First-principles data

1. product complex (PC) for the abstraction ReF6(g) + H(g) → ReF5(g) + HF(g), triplet: ωB97X-V Re-F bond length (bond that breaks during the reaction) 2.23 Å, Mayer bond order of the Re–F bond broken in the reaction 0.27, H–F distance (bond formed in the reaction) 0.94 Å, Mayer bond order of the H–F bond formed in the reaction 0.90
2. reaction Ir(Me-amd)(CO)2(g) → Ir(s) + 11/4 C(s) + CO2(g) + N2(g) + 9/4 CH4(g), Me-amd: N,N'-dimethylacetamidinate: rev-vdW-DF2 (remark: this method missed its lab check, putting depositions too far uphill) reaction energy without zero-point or thermal corrections -2.71 eV, thermodynamic driving force as ΔG of reaction at 200 °C, each gas at 1 bar -4.66 eV, thermodynamic driving force as ΔG of reaction at 300 °C, each gas at 1 bar -5.02 eV, thermodynamic driving force as ΔG of reaction at 400 °C, each gas at 1 bar -5.37 eV